First-principles data

HISS run on cubic GaAs, vacant Ga site adjacent to a S atom occupying an As lattice site, total magnetic moment 2 μB for q = 0 and 1 μB for q = -1 (remark: the spin is unsure; the carrier changes its orbital on the way; such barriers missed their lab check, and real ones can be far lower) finished: Marcus capture barrier (electron capture at charge 0) = 0.92 eV, Marcus capture barrier (hole capture at charge -1) = 0.01 eV
HISS run on O at an interstitial site in amorphous Ga-Zn oxide (Ga:Zn = 1:2 at. ratio), site that relaxes to a peroxide ion in charge state 0, with one O bonded to two Ga at 1.94 and 1.94 Å and the second O to two Zn at 2.05 and 2.06 Å (remark: a learned potential made the glass; not checked against measurements, and a related check on crystals missed; a single hole may be bound too weakly; one site in one model) finished: transition level below conduction band (0/-1) = 1.55 eV, transition level above valence band (0/-1) = 2.15 eV
DD-r2SCAN run on C [Fd-3m], Cr on C's site, in its lowest form at each charge finished: isotropic principal value of the elastic dipole (positive if it expands the crystal) (charge 0) = 29.0 eV
DFT-LDA run on bilayer of GaSe-type Ga2SSe (S-Ga-Ga-Se from the bottom) on GaSe in AbbA BaaB stacking, stacking sequence read from the bottom up, capital letters denote anions, lattice-matched by strain (remark: not checked against measurements) finished: valence band maximum relative to the vacuum above = -5.590 eV, conduction band minimum relative to the vacuum above = -3.974 eV
harmonic transition-state theory on RPBE//rev-vdW-DF2 run on SiH2N(CH3)2–H bond-breaking step SiH3N(CH3)2* → SiH2N(CH3)2* + H* on Ni-terminated δ-Ni2Si(100) (b < a < c) with 5.7 Cl nm⁻² preadsorbed, slab cell with a surface area of 1.05 nm² (remark: the layer rearranges into a higher form than its reference, and a lower one may exist; may be too fast, as any rise to the separated fragments isn't counted) finished: log10 of the reaction probability per collision from the gas (300 °C, if the layer doesn't block it) = -0.4
DFT-LDA run on monoclinic (P21/c) HfO2 with Gd on 12.5% of the cation sites and F on 6.25% of the anion sites, stress-free, one quasi-random Hf28Gd4O60F4 cell (remark: not checked against measurements) finished: mean optical permittivity = 4.77
r2SCAN+rVV10 run on I-adsorbed W(110) (θ = 7.1 I/nm², initially adsorbate-free surface), reaction I(g) → I(surface), 0.85 nm² slab cell (remark: this method missed its lab check) finished: mean reaction energy (from zero up to this coverage) = -3.35 eV
optB88-vdW//rev-vdW-DF2 run on the reaction Ru(chd)(CO)3* → Ru(CO)3* + chd* on Ru(10-15), chd: 1,3-cyclohexadiene (remark: this method puts whole depositions too far uphill) finished: reaction energy (each species adsorbed separately) = -1.31 eV
r2SCAN meta-GGA run on amorphous Ga-Zn oxide (Ga:Zn = 1:5), Zn atom (neighbours O at 1.86 and 1.92 Å; H at 1.67 and 2.10 Å; nearest metal Zn at 2.82 Å; 1.59 Å from the defect) at an O vacancy holding two H (charge 0; as two H on metals; the missing O was bonded to 1 Ga and 3 Zn; nearest metals Zn at 1.6 Å, Ga at 2.0 Å, Zn at 2.2 Å, Zn at 2.3 Å and Ga at 3.3 Å) (remark: not checked against measurements; a learned potential made the glass; with the core hole its sign may differ) finished: initial-state Zn 1s binding-energy shift (relative to its element's mean in the defect-free film) = 1.07 eV, initial-state Zn 1s binding-energy shift (relative to the same atom without the defect) = 0.67 eV
HSE06 hybrid DFT run on 4H-SiC, Ga atom occupying a Si lattice site adjacent to a Be atom occupying a Si lattice site, 4H polytype, charge 0, spin 1/2, on the hexagonal site of Si and the hexagonal site of Si, about C1 symmetry, nucleus: C with 4 Si at 1.87 to 1.91 Å, 3.06 Å from the atom with the most spin (remark: not fully relaxed; probably depends on the cell's size) finished: isotropic ¹³C hyperfine coupling a = 7.95 MHz, axial ¹³C hyperfine coupling b (A∥ = a + 2b) = 6.91 MHz, net spin on the atom (in its Voronoi cell) = 0.063 electrons, net s spin on the atom (in its PAW sphere) = 0.002 electrons, net p spin on the atom (in its PAW sphere) = 0.039 electrons
HISS run on rutile TiO2, Re atom occupying a Ti lattice site, total spin moment of 2 μB in the +1 charge state and 3 μB in the 0 charge state, with a metastable structure in the +1 charge state (remark: depends on the cell's size; the host also self-traps holes; such values missed their lab check) finished: vertical emission energy if radiative (hole capture at charge 0) = 1.70 eV, vertical photoionization energy (hole release from charge +1) = 3.64 eV
binary-encounter-Bethe (BEB) theory on G0W0 levels//ωB97X-D3(BJ) run on gaseous W(CO)(NH3), name: ammine(carbonyl)tungsten (remark: not checked against measurements) finished: total electron-impact ionization cross section at 50 eV = 15.3 Å², total electron-impact ionization cross section at 70 eV = 15.4 Å², total electron-impact ionization cross section at 100 eV = 14.5 Å², total electron-impact ionization cross section at 200 eV = 11.2 Å², total electron-impact ionization cross section at 500 eV = 6.51 Å², total electron-impact ionization cross section at 1000 eV = 3.93 Å²